lone Mn adatom on a suspended 1T-PtSe2 sheet, one layer thick, with a single Pt vacancy, adatom binding site reached from the lower side
functional: r2SCAN+rVV10
remark: the atom pulls one of the sheet's from its place
Bader partial charge of manganese: 1.11 e
Mn magnetic moment (Hirshfeld): 3.65 Bohr magnetons
total magnetisation: 3 Bohr magnetons
d_min(Mn–Se): 2.47 Å

RuAl (Pm-3m), Mn migration by the vacancy mechanism, on Al's site, paired with a vacancy of Al
functional: r2SCAN
manganese Bader net charge in the minimum-energy state: 0.71 e
magnetic moment of Mn in the lowest-energy state: 3.20 Bohr magnetons
ground-state relaxation volume: -1.2 Å3
minimum Mn-Ru distance in the ground state: 2.57 Å
minimum Mn-Al distance in the ground state: 2.95 Å

Al3Sc (Pm-3m), substitutional Mn on the Al sublattice at an anti-phase boundary on (111), R = 1/2[1-10]
functional: r2SCAN
QTAIM charge of Mn in the site adjacent to the fault plane: -0.39 e
dNN(Mn), site closest to fault plane: 2.765 Å
net atomic charge of Mn from Bader analysis, far from the fault: -0.36 e
nearest-neighbor distance of Mn far from the fault: 2.836 Å
V_rel (far from the fault): 0.8 Å3

Ta2N (P-31m), Mn migration by the vacancy mechanism, on Ta's site, paired with a vacancy of Ta
functional: r2SCAN
manganese Bader net charge in the minimum-energy state: 0.64 e
magnetic moment of Mn in the lowest-energy state: 3.37 Bohr magnetons
ground-state relaxation volume: -6.5 Å3
minimum Mn-N distance in the ground state: 2.10 Å

Mo2N (I41/amd), Mn on N's site
functional: r2SCAN
partial charge on manganese from Bader analysis: -0.15 e
atomic magnetic moment of manganese: 0.0 Bohr magnetons
relaxation volume: 10.7 Å3
d_min(Mn-N): 2.04 Å
d_min(Mn-Mo): 2.12 Å

Ta (Im-3m), Mn_Ta
functional: r2SCAN
partial charge on manganese from Bader analysis: -0.65 e
atomic magnetic moment of manganese: 0.0 Bohr magnetons
relaxation volume: -7.4 Å3
d_min(Mn-Ta): 2.75 Å

Cu (Fm-3m), Mn_Cu at the unstable stacking fault along the 1/6[11-2] slip path on (111)
functional: r2SCAN
QTAIM charge of Mn in the site adjacent to the fault plane: 0.70 e
dNN(Mn), site closest to fault plane: 2.508 Å
net atomic charge of Mn from Bader analysis, far from the fault: 0.70 e
nearest-neighbor distance of Mn far from the fault: 2.555 Å
V_rel (far from the fault): 3.5 Å3

TiSi2 (Fddd), Mn_i
functional: r2SCAN
partial charge on manganese from Bader analysis: -1.29 e
atomic magnetic moment of manganese: 0.0 Bohr magnetons
relaxation volume: 18.2 Å3
d_min(Mn-Si): 2.08 Å
d_min(Mn-Ti): 2.41 Å

lone manganese adatom on suspended monolayer 1H-MoTe2 with one oxygen dopant replacing an Te atom of the upper face, relaxed adsorption geometry, approach from above
functional: r2SCAN+rVV10
Bader partial charge of manganese: 0.77 e
Mn magnetic moment (Hirshfeld): 5.16 Bohr magnetons
total magnetisation: 5 Bohr magnetons
d_min(Mn–O): 2.00 Å
d_min(Mn–Te): 2.92 Å
d_min(Mn–Mo): 2.93 Å

TiC (Fm-3m), Mn hopping between interstitial positions
functional: r2SCAN
q_Bader(Mn) at the transition state: 0.62 e
m_Mn at the TS: 0.0 Bohr magnetons
relaxation volume at the saddle point: 17.6 Å3
minimum Mn-C distance at the transition state: 1.78 Å
minimum Mn-Ti distance at the transition state: 1.90 Å

Mn adatom on porous free-standing graphene lacking one six-atom ring, with 6 in-plane N atoms taking the place of the rim atoms, adatom at its binding site
functional: r2SCAN+rVV10
Bader partial charge of manganese: 1.41 e
d_min(Mn–N): 2.13 Å

lone manganese adatom on suspended monolayer 1H-MoSe2 with one oxygen dopant replacing an Se atom of the upper face, adatom binding site reached from the lower side
functional: r2SCAN+rVV10
Bader partial charge of manganese: 0.72 e
Mn magnetic moment (Hirshfeld): 5.31 Bohr magnetons
total magnetisation: 5 Bohr magnetons
d_min(Mn–Se): 2.60 Å

ZrN (Fm-3m), Mn on Zr's site
functional: r2SCAN
partial charge on manganese from Bader analysis: 1.27 e
atomic magnetic moment of manganese: 4.15 Bohr magnetons
relaxation volume: -1.9 Å3
d_min(Mn-N): 2.30 Å

HfN (Fm-3m), Mn migration by the vacancy mechanism, on Hf's site, paired with a vacancy of Hf
functional: r2SCAN
manganese Bader net charge in the minimum-energy state: 1.25 e
magnetic moment of Mn in the lowest-energy state: 4.09 Bohr magnetons
ground-state relaxation volume: -4.2 Å3
minimum Mn-N distance in the ground state: 2.21 Å

ZnS (F-43m), manganese replacing zinc at the intrinsic stacking fault on the (111) plane, charge state 0
functional: r2SCAN
QTAIM charge of Mn in the site adjacent to the fault plane: 1.23 e
dNN(Mn), site closest to fault plane: 2.397 Å
net atomic charge of Mn from Bader analysis, far from the fault: 1.23 e
nearest-neighbor distance of Mn far from the fault: 2.393 Å
V_rel (far from the fault): 4.2 Å3

interstitial Mn in amorphous SiO2, q = +1, mean over supercells
functional: r2SCAN
remark: a learned potential made the glass
q_Bader(Mn) at the migration saddle: 0.97 e
total magnetisation at the diffusion saddle point: 6 Bohr magnetons
first-neighbor distance of Mn at the saddle point for migration: 2.30 Å
E_strain(TS) of the amorphous host, migration: 0.52 eV